DFT results

## amorphous gallium-zinc oxide (1:5 Ga:Zn), O atom (neighbours Ga at 1.85 Å (which has 3 O), Zn at 1.97 Å (4 O), Zn at 2.03 Å (4 O), Zn at 2.04 Å (4 O); 2.83 Å from the defect) at an O vacancy (charge +1; the missing O was bonded to 1 Ga and 2 Zn; nearest metals Ga at 1.7 Å, Zn at 1.9 Å, Zn at 2.0 Å, Ga at 3.1 Å and Zn at 3.2 Å)
HSE06 on r2SCAN geometries results
remark: a learned potential made the glass; this form is never the stable one in HSE06
site-projected s spin magnetisation (PAW sphere): 0.005 electrons
atomic p spin population (PAW sphere): 0.046 electrons

## *MoOCl4 + *SiCl3 → *MoOCl3 + *SiCl4 on Si-terminated Mo3Si(110)
r2SCAN+rVV10//rev-vdW-DF2 results
remark: the same calculation in rev-vdW-DF2 missed its lab check
Ea relative to separately adsorbed reactants: 0.71 eV

## amorphous InGaZnO4 (cooled at 3 K/ps), 11 O atoms (those within 4 Å of the defect) at an O vacancy (charge +2; the missing O was bonded to 3 In; nearest metals In at 2.3 Å, In at 2.6 Å, In at 2.7 Å, Ga at 2.8 Å and Ga at 3.1 Å)
DFT-r2SCAN results
remark: not checked against measurements; a learned potential made the glass; without the cell's charged background, about 0.2 eV higher per unit of positive charge
average initial-state O 1s core-level binding energy shift relative to the same atoms in the defect-free structure: 0.31 eV

## gaseous SiH3(NiPr2), name: (diisopropylamino)silane (DIPAS)
binary-encounter-Bethe (BEB) theory on Hartree-Fock orbitals with an ωB97M-V threshold results
remark: not checked against measurements
electron-impact TICS at 70 eV: 21.9 Å²
electron-impact TICS at 100 eV: 21.3 Å²
electron-impact TICS at 200 eV: 16.8 Å²
electron-impact TICS at 500 eV: 9.77 Å²
electron-impact TICS at 1000 eV: 5.90 Å²

## Al(CH3CH(CH2)CH3)3F* → Al(CH3CH(CH2)CH3)2F* + CH3CH(CH2)CH3* on the Al-terminated RuAl(100) surface
RPBE//rev-vdW-DF2 results
remark: this method puts whole depositions too far uphill
reaction energy with each species adsorbed separately: -0.27 eV

## the reaction CH* → C* + H* on Cu(111)
harmonic transition-state theory on optB88-vdW//rev-vdW-DF2 results
remark: the same calculation in rev-vdW-DF2 missed its lab check on barriers
log₁₀ of the forward rate constant kf (s⁻¹) at 200 °C: -6.3
log₁₀ of the forward rate constant kf (s⁻¹) at 300 °C: -2.9
log₁₀ of the forward rate constant kf (s⁻¹) at 400 °C: -0.5
log10(k_rev/s⁻¹) at 300 °C, per site at unit coverages: 7.9

## gaseous TiCl4(NCMe), name: (acetonitrile)tetrachlorotitanium
ωB97M-V without VV10//ωB97X-D3(BJ) results
net dipole moment: 8.17 D

## hexagonal lanthanum oxide (space group P-3m1), vacancy on the O sublattice next to a H interstitial (V_O–H_i), charge -2, spin 3/2, on the O site with 4 La at a mean 2.39 Å, about C3v symmetry, nucleus: La with 7 O at 2.35 to 2.86 Å and 1 H at 2.44 Å, 6.07 Å from the atom with the most spin
r2SCAN on HSE06 geometries results
remark: hardly checked against measurements for such a metal; the ground state is unsure; the orbital term is left out, and may be large; the isotropic part lacks core polarization
¹³⁹La isotropic hyperfine coupling constant: 13.4 MHz
b(¹³⁹La) (A∥ = a_iso + 2b): 1.95 MHz